[LDA] GeSi2O6 (C2), +1.2% uniaxial deformation along [001]: electron effective mass = 0.59 electron masses